## tetragonal InGeGaTe3 (#107)
PBEsol results
remark: doubtful: the average over energy may be far from the value at the Fermi level itself, and can even change the other way
average DOS within approximately ±0.2 eV of the Fermi level: 0.374 states/eV per atom

## trigonal Ba-La-Cd-Sn compound BaLaCd2Sn2 (#164), on the lattice of BaLaAu2Sn2
HSE06 results
average DOS within approximately ±0.2 eV of the Fermi level: 0.401 states/eV per atom

## tetragonal Rb2MnF5Br (#107)
r2SCAN+rVV10 results
net spin moment: 0.3 Bohr magnetons per atom

## tetragonal calcium ruthenium nickel silicide CaRuNiSi2 (#119)
LDA results
formation energy from the elements: -0.7 eV per atom